DFT results

Compound	Case	Functional	r_Ir–C (bond cleaved in the reaction) [Å]	Mayer bond order of the Ir–C bond broken in the reaction	r_H–Cl (bond cleaved in the reaction) [Å]	Mayer bond order of the H–Cl bond broken in the reaction	r(Ir–Cl) for the bond made in the reaction [Å]	MBO of the Ir–Cl bond that forms in the reaction
reactant complex of the gas-phase protolysis Ir(cod)Cp + HCl → Ir(cod)Cl + CpH	singlet; cod: 1,5-cyclooctadiene	ωB97X-D3(BJ)	2.20	2.00	1.31	0.88	3.81	0.04